DFT results

Formula; Symmetry; System; Theory; Remark; Result
hexagonal Mg3CdO4; P-6m2; -; r2SCAN; doubtful; hole mass (harmonic mean over directions) 1.084 m_e
CaGe2Te3; Immm; -; r2SCAN; -; hole mass (harmonic mean over directions) 0.107 m_e
orthorhombic Ca4MgTe5; Immm; -; r2SCAN; -; "hole mass (harmonic mean over directions) 0.355 m_e; highest zone-centre vibration of the computed cell 214.3 cm⁻¹"
tetragonal Cd4S2SeTe; I-4; -; v2-sregTM; -; hole mass (harmonic mean over directions) 0.281 m_e
LuInOSe2; P4/nmm; -; AM05; doubtful; hole mass (harmonic mean over directions) 0.878 m_e
Mg2FeH6; Fm-3m; at 20 GPa; LDA; doubtful; hole mass (harmonic mean over directions) 7.263 m_e
orthorhombic BaScAgS2Se; Cmcm; -; optB88-vdW; -; hole mass (harmonic mean over directions) 0.542 m_e
cubic CsLiSeO4; F-43m; -; LAK; doubtful; hole mass (harmonic mean over directions) 2.704 m_e
monoclinic BaSr2CaTe4; P2/m; -; rev-vdW-DF2; -; "hole mass (harmonic mean over directions) 0.279 m_e; shear modulus (Hill average) 23.19 GPa; Young's modulus (Hill average) 57.46 GPa; Poisson's ratio (Hill average) 0.239; longitudinal speed of sound in a polycrystal 3.759 km/s"
monoclinic CdSnGeZnSe4; Pm; -; r2SCAN; -; hole mass (harmonic mean over directions) 0.585 m_e
monoclinic Na2ZnSnSe3S; Cm; -; r2SCAN; doubtful; hole mass (harmonic mean over directions) 1.094 m_e
orthorhombic MgLuAlO4; Imma; -; r2SCAN; doubtful; hole mass (harmonic mean over directions) 1.906 m_e
MgHfIrAl; F-43m; -; BEEF-vdW; -; "hole mass (harmonic mean over directions) 0.637 m_e; shear modulus (Hill average) 61.57 GPa; Young's modulus (Hill average) 161.7 GPa; elastic constant C11 180.6 GPa; elastic constant C12 126.1 GPa"
rhombohedral AlBNAs; R3m; -; LMBJ; -; hole mass (harmonic mean over directions) 0.329 m_e
tetragonal Cu2AlGaTe4; I-4; -; r2SCAN+D3(BJ); -; "hole mass (harmonic mean over directions) 0.254 m_e; highest zone-centre vibration of the computed cell 310.8 cm⁻¹; energy of mixing from CuAlTe2 and CuGaTe2 in the I-42d structure 0.802 meV/atom"
orthorhombic Ba2YAlO5; Imma; -; SCAN+rVV10; doubtful; hole mass (harmonic mean over directions) 0.828 m_e
tetragonal Rb2SnCl4Br2; I4/mmm; -; HSE06; doubtful; hole mass (harmonic mean over directions) 1.298 m_e
tetragonal Cs2InCl5; I4mm; -; r2SCAN+D4; doubtful; hole mass (harmonic mean over directions) 2.711 m_e
rhombohedral TlPF6; R-3; -; r2SCAN; -; hole mass (harmonic mean over directions) 2.881 m_e
orthorhombic Ba4SSe3; Pmmm; -; rMS-RPBEl; -; hole mass (harmonic mean over directions) 0.584 m_e
rhombohedral NaAlS2; R-3m; -; r2SCAN+D4; doubtful; hole mass (harmonic mean over directions) 0.797 m_e
Zn3CdSSe2Te; Cm; -; r2SCAN; -; "hole mass (harmonic mean over directions) 0.288 m_e; energy of mixing from Zn4SSe2Te and Cd4SSe2Te in the Cm structure 10.53 meV/atom"
orthorhombic PbGe2Si5; Pmm2; -; MVS; -; hole mass (harmonic mean over directions) 0.172 m_e
trigonal SrFe2O6; P-31m; -; TPSS; not the ground state; "hole mass (harmonic mean over directions) 3.434 m_e; largest spin moment on one atom 2.222 μB"
Ge2BiNbO6; R3; -; r2SCAN+rVV10; -; hole mass (harmonic mean over directions) 0.776 m_e
trigonal NaBaLaI6; P3; -; WC; doubtful; hole mass (harmonic mean over directions) 0.641 m_e
rhombohedral Pb7S5Se2; R-3m; -; LDA; doubtful: the gap is so narrow that the bands may be inverted; hole mass (harmonic mean over directions) 0.110 m_e
monoclinic SiGeS4; P2_1; -; rVV10; doubtful; hole mass (harmonic mean over directions) 1.528 m_e
orthorhombic AlB3P2As2; Cmm2; -; r2SCAN-L; -; hole mass (harmonic mean over directions) 0.276 m_e
orthorhombic Cd2Be3S3Se2; Imm2; -; PBEsol; doubtful; hole mass (harmonic mean over directions) 0.408 m_e
rhombohedral Be2Mg2Se3Te; R3m; -; r2SCAN; -; hole mass (harmonic mean over directions) 0.432 m_e
monoclinic KRbNa2ZrTe4; P2; -; r2SCAN; -; hole mass (harmonic mean over directions) 0.999 m_e